Computed values

clean (111) surface of copper, reaction Hf(NMe2)4 → C8H23HfN4* + H* (by C-H scission; Hf(NMe2)4 = tetrakis(dimethylamido)hafnium) at a full inhibitor layer of methanesulfonic acid (bound by MeSO3H → CH3SO3* + ½ H2; 5.4 per nm²), less one molecule per cell,, 1.48 nm² cell | r2SCAN+rVV10 (remark: an unconfirmed saddle; the inhibitors move aside, over an unknown barrier; the reference layer relaxed to a lower form) | Bader partial charge on the reacting Cu atom in the transition-state structure: 0.04 e | Bader partial charge on the reacting C atom in the transition-state structure: 0.54 e | Bader partial charge on the reacting H atom in the transition-state structure: -0.13 e